Relaxed structures from a DFT study of Si on Hf's site near the interface of monoclinic HfO2(001) on amorphous SiO2

They can include metastable forms and reference structures, such as a clean host or a free molecule. Learned potentials proposed many of the starting structures, and made any amorphous part.

A periodic cell (Hf49O178Si40), relaxed in r2SCAN:
267
Lattice="11.4649 0 0 0.1224 11.5557 0 0 0 26.6217" pbc="T T T"
O 10.49 1.834 0.115
O 0.536 4.081 0.058
O 2.879 8.653 0.089
O 7.936 8.814 0.114
O 3.447 11.327 0.093
O 1.188 6.735 0.231
O 6.16 4.171 0.327
O 2.78 2.301 0.512
O 9.627 5.304 0.519
O 0.58 9.305 0.516
O 7.447 0.247 0.628
O 5.465 7.019 0.738
Hf 5.676 11.39 0.667
Hf 3.556 6.785 0.929
Hf 9.988 9.011 0.99
Hf 0.777 2.227 1.23
Hf 7.763 4.491 1.273
Hf 9.116 0.783 1.417
Hf 4.714 3.194 1.389
Hf 0.115 5.582 1.591
Hf 2.385 10.092 1.558
Hf 6.81 7.995 1.692
O 1.172 0.307 1.784
O 8.299 2.681 1.837
O 3.597 4.914 1.755
O 5.831 9.731 1.896
O 10.633 7.364 2.046
O 5.448 1.442 2.371
O 10.11 10.685 2.418
O 0.879 3.774 2.538
O 7.725 6.167 2.485
O 3.256 8.337 2.57
O 10.797 1.74 2.75
O 8.597 8.665 2.743
O 6.276 4.014 2.847
O 3.822 10.953 2.796
O 1.622 6.252 2.875
O 3.504 2.848 3.21
O 10.264 5.098 3.205
O 8.119 0.551 3.299
O 1.203 9.718 3.272
O 5.853 7.574 3.502
Hf 7.123 2.285 3.705
Hf 2.59 4.609 3.708
Hf 9.471 6.961 3.735
Hf 0.298 11.547 3.668
Hf 4.804 9.345 3.76
Hf 3.946 1.054 4.022
Hf 1.737 7.928 4.15
Hf 8.634 10.297 4.125
Hf 10.825 3.358 4.154
Hf 6.282 5.686 4.189
O 1.902 0.777 4.408
O 4.284 5.382 4.498
O 6.62 10.028 4.475
O 8.825 3.02 4.55
O 11.197 7.476 4.665
O 5.834 1.311 5.049
O 1.257 3.654 5.073
O 8.177 5.939 5.144
O 10.515 10.548 5.08
O 3.606 8.256 5.165
O 11.107 1.476 5.357
O 6.576 3.782 5.411
O 8.921 8.39 5.392
O 4.338 10.73 5.36
O 2.041 6.096 5.481
O 3.554 2.06 5.874
O 10.445 4.465 5.93
O 1.313 9.011 5.909
O 8.237 11.302 5.954
O 5.91 6.581 6.073
Hf 1.556 1.726 6.272
Hf 6.234 10.965 6.323
Hf 8.444 4.052 6.38
Hf 3.899 6.327 6.414
Hf 10.816 8.633 6.387
Hf 5.281 2.734 6.716
Hf 3.062 9.664 6.74
Hf 9.848 0.43 6.758
Hf 0.707 5.096 6.798
Hf 7.655 7.352 6.804
O 6.645 9.109 7.1
O 2.115 11.453 7.069
O 8.943 2.269 7.202
O 4.3 4.504 7.151
O 11.41 6.968 7.463
O 1.555 3.38 7.622
O 6.186 1.044 7.693
O 10.811 10.272 7.699
O 8.533 5.655 7.825
O 3.927 7.956 7.773
O 0.067 1.249 7.953
O 6.938 3.634 8.031
O 9.277 8.182 8.021
O 4.735 10.518 7.952
O 2.4 5.872 8.169
O 4.212 2.385 8.485
O 1.905 9.258 8.485
O 8.781 0.119 8.56
O 11.034 4.698 8.55
O 6.604 7.034 8.705
Hf 1.079 11.129 8.941
Hf 7.816 1.88 8.986
Hf 3.249 4.102 9.007
Hf 5.632 8.818 8.954
Hf 10.105 6.492 9.085
Hf 4.629 0.603 9.345
Hf 0.108 2.866 9.293
Hf 2.471 7.574 9.41
Hf 9.365 9.839 9.389
Hf 6.962 5.186 9.488
O 2.672 0.188 9.719
O 7.346 9.589 9.699
O 9.576 2.454 9.932
O 4.919 4.951 9.893
O 1.976 2.946 10.066
O 4.302 7.671 10.332
O 11.265 10.14 10.283
O 6.477 0.873 10.364
O 8.835 5.466 10.487
O 0.431 6.571 10.455
O 5.077 10.198 10.538
O 0.391 1.031 10.586
O 7.244 3.335 10.585
O 9.739 7.995 10.618
O 2.534 5.396 10.918
O 4.197 1.764 11.029
O 11.301 4.03 11.042
O 2.04 8.795 11.018
O 8.956 10.985 11.129
Si 0.925 5.226 11.373
O 6.576 6.148 11.531
Hf 2.234 1.411 11.632
Hf 9.107 3.612 11.593
Hf 7.029 10.512 11.612
Hf 4.613 5.977 11.689
Hf 0.097 8.434 11.831
Hf 10.585 0.07 11.887
Hf 3.76 9.553 11.926
Hf 5.886 2.215 12.023
Hf 8.357 7.035 12.305
O 7.578 8.777 12.289
O 2.962 11.216 12.336
O 4.831 4.026 12.56
O 9.614 1.755 12.798
O 2.383 3.012 12.849
O 10.922 9.944 12.837
O 7.268 0.644 12.903
O 0.678 5.245 12.982
O 4.048 7.723 12.972
O 7.551 3.113 13.068
O 9.523 4.845 13.093
O 10.374 7.148 13.076
O 1.438 7.591 13.118
O 5.461 10.383 13.103
O 0.637 0.735 13.219
O 4.896 1.418 13.571
Si 3.498 3.887 13.55
O 3.251 5.545 13.603
Si 8.216 1.745 13.661
Si 10.759 5.672 13.722
Si 2.766 7.108 13.82
O 7.99 6.862 14.247
Si 5.223 11.526 14.262
O 1.652 9.98 14.397
Si 0.872 11.428 14.576
O 3.783 3.41 15.034
O 3.998 10.964 15.136
O 10.866 11.099 15.235
O 8.19 1.723 15.282
O 10.912 5.386 15.315
O 6.228 0.133 15.421
O 2.628 7.636 15.35
O 9.099 9.006 15.368
Si 8.317 7.591 15.636
O 1.646 0.62 15.725
Si 1.71 8.952 15.67
O 0.157 8.665 15.994
Si 10.392 9.736 15.998
Si 6.873 1.368 16.224
Si 2.987 11.273 16.338
O 5.941 2.707 16.366
Si 4.581 3.603 16.409
O 6.95 7.837 16.434
O 4.775 5.207 16.59
O 9.194 6.693 16.685
Si 10.494 5.769 16.864
O 2.403 9.833 16.855
O 3.598 0.498 17.537
O 0.273 6.567 17.503
O 10.044 10.132 17.513
O 3.575 3.132 17.58
O 4.695 7.741 17.582
O 7.211 0.838 17.718
Si 4.285 6.18 17.802
Si 6.209 8.326 17.762
O 6.444 9.909 17.857
O 10.206 4.596 18.003
O 2.72 6.059 18.108
Si 3.173 1.81 18.394
O 1.591 1.731 18.676
Si 1.281 6.364 18.74
Si 7.063 11.127 18.722
O 5.093 5.623 19.088
Si 10.056 10.565 19.055
O 6.734 7.692 19.177
O 10.839 0.329 19.258
O 8.489 10.794 19.445
Si 10.779 4.338 19.541
O 0.729 5.131 19.634
O 1.32 7.692 19.639
O 4.032 1.828 19.749
Si 0.427 1.439 19.763
O 5.918 11.387 19.834
O 11.03 2.79 19.895
O 10.751 9.398 19.948
Si 6.183 6.399 19.977
O 7.399 5.402 20.271
Si 0.733 8.906 20.499
O 1.846 10.095 20.454
Si 4.841 0.803 20.692
O 9.818 4.845 20.758
O 1.162 0.971 21.154
O 5.442 6.763 21.385
O 3.677 0.012 21.541
Si 8.383 4.985 21.475
O 5.904 1.656 21.553
Si 2.2 11.232 21.566
O 5.256 4.143 21.953
O 7.805 3.579 22.118
O 0.556 8.471 22.058
Si 6.305 2.977 22.368
Si 5.056 5.658 22.502
O 8.358 6.175 22.613
O 1.716 10.615 23.015
O 3.575 5.786 23.08
Si 0.754 9.333 23.41
O 6.05 5.824 23.77
O 6.105 2.491 23.916
Si 7.446 6.59 23.913
O 10.786 9.808 23.97
O 7.156 8.15 24.22
O 10.124 0.696 24.344
O 11.229 2.988 24.423
O 1.743 4.638 24.366
Si 3.248 5.165 24.548
O 8.284 10.402 24.513
O 3.553 1.442 24.591
O 1.341 8.399 24.597
O 10.76 5.519 24.763
Si 9.811 10.758 24.818
Si 4.842 2.434 24.904
O 4.183 3.898 24.955
Si 0.356 4.352 25.068
Si 11.089 1.613 25.212
O 8.183 6.005 25.236
Si 7.282 9.381 25.287
O 1.13 1.074 25.668
O 3.454 6.237 25.682
O 5.946 10.165 25.714
Si 9.698 6.21 25.762
Si 2.767 1.099 25.973
O 10.149 7.717 26.023
Si 1.379 8.214 26.197
O 5.235 1.829 26.379
O 9.97 10.759 26.44

A periodic cell (Hf49O178Si40, charge -1, net moment 1 μB), relaxed in r2SCAN:
267
Lattice="11.4649 0 0 0.1224 11.5557 0 0 0 26.6217" pbc="T T T"
O 10.495 1.833 0.115
O 0.528 4.081 0.057
O 2.873 8.644 0.09
O 7.929 8.823 0.11
O 3.45 11.322 0.084
O 1.166 6.728 0.192
O 6.173 4.166 0.315
O 2.777 2.298 0.512
O 9.623 5.301 0.509
O 0.579 9.306 0.516
O 7.448 0.245 0.635
Hf 5.672 11.399 0.712
O 5.447 7.01 0.764
Hf 3.536 6.777 0.957
Hf 9.988 9.01 0.986
Hf 0.781 2.227 1.237
Hf 7.772 4.481 1.27
Hf 9.121 0.778 1.421
Hf 4.739 3.193 1.402
Hf 0.127 5.58 1.588
Hf 2.405 10.097 1.557
O 3.613 4.891 1.739
Hf 6.819 7.976 1.693
O 1.188 0.308 1.774
O 8.319 2.677 1.826
O 5.86 9.719 1.892
O 10.623 7.345 2.001
O 5.476 1.437 2.369
O 10.131 10.679 2.405
O 0.909 3.772 2.542
O 7.748 6.157 2.48
O 3.293 8.349 2.563
O 8.613 8.663 2.726
O 10.817 1.739 2.754
O 6.298 4.006 2.839
O 1.682 6.27 2.801
O 3.867 10.964 2.765
O 3.551 2.853 3.231
O 10.318 5.104 3.229
O 8.146 0.552 3.298
O 1.25 9.732 3.273
O 5.895 7.576 3.51
Hf 7.148 2.287 3.717
Hf 2.616 4.615 3.702
Hf 9.489 6.965 3.728
Hf 0.334 11.553 3.674
Hf 4.839 9.346 3.758
Hf 3.975 1.049 4.04
Hf 1.774 7.925 4.136
Hf 8.672 10.292 4.118
Hf 10.857 3.346 4.175
Hf 6.322 5.678 4.202
O 1.938 0.786 4.399
O 8.856 3.019 4.531
O 4.322 5.387 4.467
O 6.657 10.034 4.455
O 11.228 7.541 4.566
O 5.872 1.307 5.049
O 1.308 3.631 5.082
O 8.234 5.921 5.138
O 10.553 10.546 5.056
O 3.647 8.243 5.156
O 4.373 10.723 5.339
O 11.151 1.463 5.355
O 6.608 3.779 5.405
O 2.058 6.066 5.399
O 8.953 8.382 5.373
O 3.598 2.033 5.902
O 1.358 8.96 5.912
O 8.284 11.293 5.944
O 10.498 4.36 5.987
O 5.96 6.569 6.069
Hf 1.595 1.733 6.299
Hf 6.277 10.958 6.307
Hf 8.481 4.036 6.39
Hf 3.922 6.336 6.39
Hf 10.849 8.606 6.358
Hf 5.311 2.75 6.748
Hf 9.895 0.423 6.75
Hf 0.78 5.056 6.801
Hf 7.71 7.327 6.818
Hf 3.104 9.638 6.753
O 2.136 11.436 7.032
O 4.348 4.519 7.134
O 6.719 9.109 7.076
O 8.973 2.233 7.179
O 11.303 6.835 7.245
O 6.227 1.029 7.689
O 1.634 3.352 7.665
O 10.874 10.268 7.656
O 8.593 5.623 7.809
O 4.016 7.934 7.766
O 4.786 10.518 7.919
O 0.115 1.283 7.973
O 7.018 3.604 8.022
O 2.42 5.903 8.005
O 9.355 8.182 8.021
O 4.288 2.428 8.531
O 2.001 9.279 8.475
O 8.837 0.093 8.558
O 11.195 4.692 8.725
O 6.695 7.036 8.693
Hf 5.685 8.817 8.933
Hf 1.105 11.075 8.887
Hf 7.887 1.872 8.982
Hf 3.287 4.209 9.027
Hf 10.251 6.502 9.108
Hf 4.719 0.604 9.293
Hf 0.203 2.844 9.404
Hf 9.396 9.809 9.365
Hf 7.11 5.182 9.479
Hf 2.506 7.504 9.465
O 2.73 0.202 9.664
O 7.397 9.563 9.701
O 5.12 4.881 9.819
O 9.625 2.453 9.921
O 0.527 7.142 9.925
O 2.062 3.009 10.152
O 11.275 10.087 10.222
O 6.548 0.866 10.349
O 4.494 7.794 10.383
O 0.474 0.914 10.537
O 9.011 5.358 10.492
O 5.152 10.263 10.505
O 7.292 3.29 10.599
O 2.917 5.71 10.565
O 9.663 7.934 10.688
O 4.254 1.696 11.022
O 2.153 8.825 11.056
O 8.985 10.943 11.134
Hf 2.34 1.224 11.483
Hf 4.665 5.996 11.533
O 6.712 6.11 11.462
O 11.294 3.423 11.569
Hf 9.114 3.55 11.65
Hf 7.061 10.471 11.6
Hf 0.174 8.295 11.711
Hf 10.75 11.529 11.843
Hf 3.885 9.467 11.888
Hf 5.943 2.165 11.989
Hf 8.405 7.032 12.282
O 7.547 8.744 12.325
O 3.035 11.138 12.317
O 4.806 3.947 12.47
O 2.252 3.078 12.848
O 11.036 9.864 12.75
O 7.24 0.579 12.92
O 9.607 1.604 12.855
Si 0.59 3.448 13.026
O 1.423 7.357 12.974
O 4.062 7.683 12.98
O 0.723 0.714 13.146
O 7.564 3.026 13.105
O 10.431 7.066 13.059
O 5.489 10.336 13.108
O 9.449 4.811 13.163
O 4.873 1.385 13.55
Si 3.546 3.892 13.497
O 3.262 5.489 13.544
O 0.583 4.966 13.577
Si 8.213 1.644 13.691
Si 2.751 7.033 13.734
Si 10.605 5.672 13.9
Si 5.209 11.489 14.234
O 8.121 6.892 14.305
O 1.659 9.91 14.332
Si 0.901 11.369 14.489
O 3.757 3.352 14.969
O 3.992 10.905 15.119
O 10.871 11.093 15.116
O 8.166 1.653 15.317
O 2.536 7.544 15.269
O 6.188 0.092 15.425
O 9.013 9.127 15.434
O 10.558 5.494 15.513
Si 1.661 8.878 15.598
O 1.641 0.547 15.677
Si 8.262 7.688 15.679
O 0.092 8.644 15.908
Si 10.386 9.784 15.959
Si 6.831 1.317 16.23
O 6.806 7.903 16.333
Si 2.961 11.18 16.305
O 5.889 2.656 16.365
Si 4.516 3.528 16.377
O 4.687 5.13 16.59
O 2.361 9.738 16.797
O 9.057 6.939 16.92
Si 10.306 5.931 17.05
O 3.522 0.388 17.547
O 3.474 3.024 17.5
O 10.184 10.263 17.479
O 0.169 6.661 17.614
O 4.606 7.675 17.567
O 7.152 0.793 17.733
Si 6.109 8.298 17.717
Si 4.211 6.113 17.799
O 6.315 9.881 17.881
O 2.641 5.997 18.1
O 10.053 4.735 18.166
Si 3.107 1.723 18.366
O 1.53 1.663 18.689
Si 7.011 11.072 18.723
Si 1.243 6.394 18.782
Si 10.054 10.563 19.043
O 5.044 5.569 19.081
O 6.679 7.633 19.102
O 10.741 0.358 19.398
O 8.46 10.685 19.373
Si 10.729 4.396 19.636
O 4.011 1.786 19.691
O 0.681 5.184 19.702
O 1.401 7.721 19.673
Si 0.378 1.459 19.811
O 11.017 2.837 19.903
Si 6.142 6.365 19.95
O 10.766 9.37 19.892
O 5.921 11.361 19.883
O 7.382 5.402 20.278
Si 0.747 8.932 20.494
O 1.818 10.159 20.455
Si 4.823 0.808 20.683
O 9.804 4.858 20.889
O 1.143 1.025 21.198
O 5.404 6.759 21.353
O 5.873 1.699 21.517
Si 8.337 5.014 21.521
O 3.657 0.047 21.555
Si 2.178 11.276 21.588
O 5.215 4.164 21.965
O 0.552 8.504 22.049
O 7.76 3.608 22.154
Si 6.262 2.996 22.376
Si 5.02 5.684 22.503
O 8.302 6.224 22.626
O 1.702 10.639 23.026
O 3.542 5.817 23.085
Si 0.741 9.353 23.413
O 6.01 5.859 23.77
O 6.074 2.477 23.908
Si 7.404 6.625 23.939
O 10.764 9.818 23.951
O 7.112 8.181 24.236
O 10.118 0.703 24.341
O 11.236 2.983 24.422
O 1.724 4.66 24.368
O 8.268 10.417 24.51
O 3.537 1.446 24.592
Si 3.231 5.18 24.556
O 1.335 8.421 24.593
O 10.728 5.505 24.752
Si 9.797 10.767 24.814
Si 4.821 2.437 24.911
O 4.169 3.905 24.929
Si 0.341 4.356 25.07
Si 11.09 1.609 25.216
O 8.157 6.025 25.243
Si 7.262 9.411 25.304
O 1.128 1.059 25.659
O 3.454 6.24 25.695
O 5.932 10.196 25.728
Si 9.684 6.216 25.759
Si 2.76 1.095 25.978
O 10.135 7.726 25.996
Si 1.373 8.217 26.194
O 5.225 1.836 26.38
O 9.969 10.76 26.43

A periodic cell (Hf49O178Si40, charge -2), relaxed in r2SCAN:
267
Lattice="11.4649 0 0 0.1224 11.5557 0 0 0 26.6217" pbc="T T T"
O 0.531 4.089 0.045
O 10.496 1.838 0.097
O 2.867 8.655 0.092
O 7.926 8.825 0.097
O 3.451 11.328 0.076
O 1.162 6.736 0.193
O 6.161 4.178 0.295
O 2.766 2.305 0.491
O 9.632 5.307 0.505
O 0.572 9.316 0.519
O 7.448 0.253 0.607
Hf 5.673 11.408 0.696
O 5.431 7.027 0.756
Hf 3.522 6.789 0.967
Hf 9.977 9.024 0.986
Hf 0.774 2.239 1.229
Hf 7.759 4.497 1.253
Hf 9.112 0.795 1.411
Hf 4.731 3.203 1.394
Hf 0.118 5.59 1.588
Hf 2.398 10.109 1.562
O 3.602 4.899 1.726
Hf 6.803 7.992 1.688
O 1.184 0.324 1.763
O 8.309 2.692 1.798
O 5.845 9.739 1.879
O 10.612 7.36 1.989
O 5.463 1.443 2.349
O 10.118 10.694 2.388
O 0.896 3.782 2.529
O 7.732 6.173 2.458
O 3.279 8.361 2.562
O 10.801 1.75 2.732
O 8.599 8.679 2.715
O 6.284 4.018 2.816
O 1.675 6.284 2.793
O 3.849 10.975 2.769
O 3.537 2.864 3.213
O 10.306 5.123 3.214
O 8.129 0.568 3.275
O 1.236 9.75 3.267
O 5.878 7.595 3.496
Hf 0.194 0.015 3.67
Hf 7.128 2.301 3.707
Hf 2.603 4.629 3.7
Hf 9.476 6.985 3.724
Hf 4.824 9.366 3.765
Hf 3.955 1.066 4.041
Hf 1.761 7.944 4.143
Hf 8.648 10.312 4.117
Hf 10.837 3.361 4.164
Hf 6.304 5.694 4.192
O 1.918 0.8 4.391
O 6.636 10.053 4.448
O 8.834 3.039 4.502
O 4.306 5.403 4.453
O 11.213 7.565 4.553
O 5.851 1.332 5.033
O 10.534 10.569 5.045
O 1.29 3.656 5.064
O 8.213 5.946 5.112
O 3.633 8.272 5.152
O 11.13 1.485 5.333
O 4.359 10.749 5.341
O 6.586 3.801 5.38
O 2.049 6.096 5.385
O 8.937 8.408 5.36
O 3.573 2.06 5.885
O 10.471 4.391 5.944
O 1.343 8.985 5.912
O 8.258 11.32 5.92
O 5.938 6.596 6.044
Hf 1.568 1.75 6.298
Hf 6.253 10.987 6.318
Hf 8.456 4.054 6.374
Hf 3.902 6.364 6.39
Hf 10.829 8.634 6.358
Hf 5.283 2.777 6.746
Hf 9.873 0.438 6.752
Hf 0.751 5.081 6.783
Hf 7.682 7.357 6.811
Hf 3.085 9.668 6.772
O 2.127 11.468 7.038
O 8.941 2.247 7.146
O 4.328 4.549 7.125
O 6.702 9.147 7.074
O 11.292 6.872 7.224
O 1.606 3.375 7.642
O 6.184 1.057 7.675
O 10.854 10.282 7.654
O 8.555 5.649 7.773
O 3.995 7.955 7.755
O 0.079 1.293 7.941
O 4.76 10.544 7.931
O 6.986 3.626 7.986
O 2.396 5.925 8.001
O 9.333 8.197 8.017
O 8.788 0.089 8.53
O 4.251 2.461 8.519
O 2 9.317 8.499
O 11.125 4.716 8.604
O 6.655 7.066 8.654
Hf 5.661 8.856 8.943
Hf 1.087 11.123 8.915
Hf 7.836 1.88 8.959
Hf 3.264 4.244 9.034
Hf 10.228 6.524 9.094
Hf 4.648 0.648 9.34
Hf 0.137 2.896 9.357
Hf 7.07 5.215 9.446
Hf 9.39 9.827 9.379
Hf 2.49 7.529 9.472
O 2.685 0.247 9.7
O 7.385 9.548 9.721
O 5.089 4.923 9.805
O 9.573 2.443 9.858
O 0.514 7.132 9.908
O 1.998 3.065 10.137
O 11.274 10.095 10.222
O 6.528 0.882 10.342
O 8.942 5.408 10.445
O 4.469 7.833 10.365
O 0.403 0.948 10.526
O 7.254 3.324 10.55
O 5.137 10.3 10.517
O 2.905 5.74 10.576
O 9.667 7.933 10.688
O 4.222 1.767 11.036
O 2.118 8.806 11.101
O 8.985 10.95 11.124
O 11.152 3.882 11.231
O 6.7 6.19 11.414
Hf 4.667 6.056 11.533
Hf 2.234 1.366 11.588
Hf 9.086 3.586 11.567
Hf 7.066 10.466 11.617
Hf 0.172 8.218 11.748
Hf 3.829 9.57 11.898
Hf 10.77 11.487 11.866
Hf 5.942 2.183 11.971
Hf 8.409 7.02 12.276
O 7.602 8.763 12.364
O 3.014 11.223 12.365
Si 0.735 3.365 12.473
O 5.02 4.052 12.484
O 10.976 9.761 12.749
O 9.645 1.64 12.789
O 2.557 3.167 12.824
O 7.284 0.552 12.92
O 10.457 6.905 13.019
O 1.419 7.241 13.024
O 4.041 7.787 12.977
O 7.563 3.006 13.065
O 5.49 10.361 13.118
O 0.664 0.521 13.224
O 9.395 4.725 13.174
Si 3.759 3.957 13.513
O 0.563 4.638 13.501
O 3.429 5.554 13.535
O 4.933 1.42 13.569
Si 8.254 1.651 13.638
Si 2.796 7.046 13.743
Si 10.667 5.476 13.821
Si 5.236 11.52 14.242
O 8.052 6.816 14.277
O 1.677 9.794 14.388
Si 0.881 11.231 14.559
O 3.975 3.452 14.996
O 4.01 10.95 15.131
O 10.863 10.945 15.201
O 8.229 1.647 15.273
O 2.6 7.476 15.309
O 6.213 0.109 15.444
O 10.659 5.382 15.456
O 9.079 8.94 15.451
O 1.602 0.436 15.749
Si 8.261 7.542 15.672
Si 1.727 8.795 15.673
O 0.171 8.556 16.039
Si 10.407 9.629 16.026
Si 6.922 1.315 16.22
Si 2.987 11.143 16.335
O 6.018 2.668 16.448
Si 4.655 3.553 16.432
O 6.841 7.83 16.381
O 4.821 5.144 16.717
O 2.465 9.672 16.837
O 9.039 6.713 16.872
Si 10.336 5.769 16.989
O 3.557 3.012 17.489
O 10.11 10.091 17.537
O 3.526 0.368 17.583
O 0.155 6.536 17.609
O 4.636 7.689 17.631
O 7.273 0.759 17.712
Si 6.156 8.281 17.749
Si 4.237 6.129 17.867
O 6.401 9.861 17.888
O 10.095 4.578 18.126
O 2.654 5.986 18.095
Si 3.137 1.733 18.359
O 1.555 1.724 18.672
Si 7.075 11.073 18.72
Si 1.235 6.313 18.772
O 6.716 7.632 19.149
Si 10.068 10.513 19.072
O 4.993 5.621 19.208
O 10.819 0.297 19.304
O 8.493 10.703 19.449
Si 10.74 4.309 19.62
O 4.011 1.793 19.708
O 0.703 5.084 19.688
O 1.347 7.643 19.67
Si 0.412 1.416 19.777
O 5.949 11.389 19.84
O 11.003 2.755 19.951
Si 6.161 6.383 20.009
O 10.771 9.354 19.971
O 7.384 5.383 20.288
Si 0.757 8.868 20.512
O 1.862 10.066 20.45
Si 4.84 0.799 20.666
O 9.808 4.823 20.854
O 1.179 0.948 21.149
O 5.48 6.791 21.436
O 5.872 1.69 21.526
Si 8.353 4.985 21.516
O 3.814 11.549 21.522
Si 2.216 11.209 21.558
O 5.235 4.171 21.971
O 7.775 3.58 22.149
O 0.584 8.447 22.071
Si 6.269 2.989 22.377
Si 5.048 5.684 22.539
O 8.317 6.188 22.632
O 1.734 10.602 23.006
O 3.561 5.829 23.092
Si 0.757 9.334 23.412
O 6.031 5.824 23.814
O 6.076 2.48 23.909
Si 7.419 6.609 23.945
O 10.78 9.828 23.924
O 7.121 8.168 24.222
O 10.117 0.706 24.323
O 1.721 4.673 24.349
O 11.241 2.986 24.409
O 8.28 10.402 24.484
O 3.537 1.445 24.58
Si 3.227 5.189 24.558
O 1.336 8.417 24.603
O 10.729 5.51 24.743
Si 9.805 10.764 24.795
Si 4.816 2.441 24.906
O 4.159 3.906 24.917
Si 0.342 4.36 25.061
Si 11.092 1.609 25.2
O 8.17 6.026 25.254
Si 7.267 9.407 25.288
O 1.126 1.047 25.631
O 3.444 6.243 25.7
O 5.938 10.199 25.703
Si 9.697 6.226 25.761
Si 2.755 1.095 25.967
O 10.141 7.739 25.983
Si 1.367 8.226 26.204
O 5.22 1.844 26.371
O 9.972 10.761 26.407
